Simulation summary

Crystal, Case, Theory, Remark, Result
amorphous indium gallium zinc oxide with an atomic ratio of In:Ga:Zn = 3:2:1, "O atom (bonded to 1 In and 2 Ga at 1.83 to 2.13 Å), quenched sample no. 6, free of defects", HSE06 on r2SCAN geometries, such values missed their lab check; a learned potential made the glass, ¹⁷O quadrupole coupling C_Q (eQV_zz/h) 5.94 MHz
amorphous Ga-Zn oxide (Ga:Zn = 1:5), "O atom (bonded to 2 Ga and 2 Zn at 1.87 to 2.21 Å), defect-free, quenched sample 6", HSE06 on r2SCAN geometries, such values missed their lab check; a learned potential made the glass, ¹⁷O quadrupole coupling C_Q (eQV_zz/h) -2.03 MHz
amorphous gallium zinc oxide with an atomic Ga:Zn ratio of 2:1, "O atom (bonded to 2 Ga and 1 Zn; 3.10 Å from the defect) (the higher in coupling of 2 such) at interstitial H (charge +1; as a hydroxyl; nearest metals Zn at 2.4 Å, Ga at 2.4 Å, Ga at 2.6 Å, Zn at 2.6 Å and Ga at 2.8 Å)", DFT-r2SCAN, such values missed their lab check; a learned potential made the glass; includes a lasting rearrangement of the glass, ¹⁷O quadrupole coupling C_Q (eQV_zz/h) 5.41 MHz; EFG asymmetry parameter η 0.84
amorphous indium gallium zinc oxide with an atomic ratio of In:Ga:Zn = 1:1:4, "O atom (bonded to 1 Ga and 2 Zn; 3.26 Å from the defect) at interstitial H (charge -1; as a hydroxyl; nearest metals Ga at 2.5 Å, Zn at 2.6 Å, Zn at 2.6 Å, Zn at 2.9 Å and Ga at 2.9 Å)", HSE06 on r2SCAN geometries, "such values missed their lab check; a learned potential made the glass; it may ionize in a larger cell; metals trap two of the electrons, and in HSE06 such forms are almost never as stable as charge +1", ¹⁷O quadrupole coupling C_Q (eQV_zz/h) 5.14 MHz
amorphous indium zinc oxide with an atomic In:Zn ratio of 1:5, "O atom (bonded to 2 In and 1 Zn; to 2 In and 2 Zn without the defect; 2.77 Å from the defect) at an O vacancy holding one H (charge +1; as H on metal; the missing O was bonded to 2 In and 1 Zn; nearest metals Zn at 2.0 Å, In at 2.1 Å, In at 2.5 Å, Zn at 2.8 Å and Zn at 3.2 Å)", DFT-r2SCAN, such values missed their lab check; a learned potential made the glass, ¹⁷O quadrupole coupling C_Q (eQV_zz/h) -2.26 MHz; EFG asymmetry parameter η 0.79
amorphous In-Ga-Zn oxide (In:Ga:Zn = 5:1:6), "O atom (bonded to 1 In and 3 Zn; 2.86 Å from the defect) at interstitial H (charge -1; as H on metal; nearest metals Zn at 1.7 Å, In at 1.9 Å, Zn at 2.2 Å, Zn at 3.3 Å and In at 3.5 Å)", HSE06 on r2SCAN geometries, such values missed their lab check; a learned potential made the glass; usually not the lowest form at this charge, ¹⁷O quadrupole coupling C_Q (eQV_zz/h) -1.95 MHz
amorphous In-Ga-Zn oxide (In:Ga:Zn = 2:1:2), "O atom (bonded to 2 In and 1 Ga; 3.93 Å from the defect) at interstitial H (charge +1; as a hydroxyl; nearest metals In at 2.6 Å, Zn at 2.7 Å, In at 2.7 Å, Ga at 2.7 Å and In at 3.0 Å)", DFT-r2SCAN, such values missed their lab check; a learned potential made the glass, ¹⁷O quadrupole coupling C_Q (eQV_zz/h) 5.53 MHz; EFG asymmetry parameter η 0.62
amorphous indium gallium zinc oxide with an atomic ratio of In:Ga:Zn = 1:4:1, "O atom (bonded to 2 Ga and 1 Zn; 3.69 Å from the defect) at interstitial H (charge -1; as H on metal; nearest metals Zn at 1.6 Å, Ga at 1.8 Å, Ga at 2.4 Å, Ga at 2.8 Å and Ga at 2.9 Å)", HSE06 on r2SCAN geometries, such values missed their lab check; a learned potential made the glass; usually not the lowest form at this charge; includes a lasting rearrangement of the glass, ¹⁷O quadrupole coupling C_Q (eQV_zz/h) 5.18 MHz
amorphous indium gallium zinc oxide with an atomic ratio of In:Ga:Zn = 2:3:1, "O atom (bonded to 1 In and 2 Ga; 2.74 Å from the defect) at an O vacancy with one H 2.1 Å away (charge -1; as H on metal; the missing O was bonded to 1 In and 2 Ga; the metals nearest to the vacant site are Ga at 1.6 Å, Ga at 1.6 Å, In at 2.3 Å, Ga at 3.5 Å and Ga at 3.8 Å)", HSE06 on r2SCAN geometries, "such values missed their lab check; a learned potential made the glass; metals trap two of the electrons, and in HSE06 such forms are almost never as stable as charge +1", ¹⁷O quadrupole coupling C_Q (eQV_zz/h) 4.49 MHz
amorphous indium gallium zinc oxide with an atomic ratio of In:Ga:Zn = 4:2:3, "O atom (bonded to 2 In and 1 Zn; to 1 In, 1 Ga and 1 Zn without the defect; 2.52 Å from the defect) at an O vacancy with one H 2.7 Å away (charge -1; as H on metal; the missing O was bonded to 1 In, 1 Ga and 1 Zn; the metals nearest to the vacant site are Zn at 1.8 Å, In at 1.8 Å, In at 2.8 Å, In at 2.9 Å and Ga at 3.1 Å)", LAK on r2SCAN geometries, "such values missed their lab check; a learned potential made the glass; metals trap two of the electrons, and in HSE06 such forms are almost never as stable as charge +1", ¹⁷O quadrupole coupling C_Q (eQV_zz/h) 1.74 MHz
amorphous In-Ga-Zn oxide (In:Ga:Zn = 1:2:1), "O atom (bonded to 2 In and 1 Ga; 3.02 Å from the defect) at interstitial H (charge -1; as H on metal; nearest metals Ga at 1.7 Å, In at 2.1 Å, Zn at 3.5 Å, Ga at 3.6 Å and Ga at 3.8 Å)", DFT-r2SCAN, such values missed their lab check; a learned potential made the glass; usually not the lowest form at this charge; includes a lasting rearrangement of the glass, ¹⁷O quadrupole coupling C_Q (eQV_zz/h) 5.03 MHz; EFG asymmetry parameter η 0.39
amorphous Ga-Zn oxide (Ga:Zn = 1:1), "O atom (bonded to 1 Ga and 3 Zn at 1.88 to 2.34 Å), defect-free, quenched sample 4", HSE06 on r2SCAN geometries, such values missed their lab check; a learned potential made the glass, ¹⁷O quadrupole coupling C_Q (eQV_zz/h) 2.64 MHz